Calculated properties

GGA-PBEsol run on CaMnSb2 (#129), Mn_{Sb}^× defect (4-fold site), supercell size: 32 atoms (remark: not the ground state; doubtful: it relaxed to a cell whose proportions differ from the given one's by over 8%) finished: DOS within ~0.4 eV of E_F = 0.652 states/eV per atom, spin polarization P close to the Fermi level = -4.36 %, total magnetization of the cell = 29.18 μ_B, largest local magnetic moment (spin contribution) = 3.696 μ_B
r2SCAN+SOC run on Hf4CuZn3 (P4/mmm), neutral Hf vacancy (14-fold site), 32-atom cell finished: DOS within ~0.4 eV of E_F = 0.683 states/eV per atom
GGA-PBEsol run on Cs2NaVI6 (#164), Ar_{i}^× defect, supercell size: 30 atoms finished: DOS within ~0.4 eV of E_F = 0.392 states/eV per atom, spin polarization P close to the Fermi level = 98.76 %, total magnetization of the cell = 6 μ_B, largest local magnetic moment (spin contribution) = 1.986 μ_B
HSE03 run on ScMn6Ge6 (#191), Si_{Ge} defect (site 3 of 3), 1 of 18 replaced (remark: doubtful: the cells may be in different spin or electronic states, so their differences needn't come from the stated change) finished: DOS within ~0.4 eV of E_F = 0.448 states/eV per atom, spin polarization P close to the Fermi level = -35.27 %, total magnetization of the cell = 54.47 μ_B, largest local magnetic moment (spin contribution) = 3.531 μ_B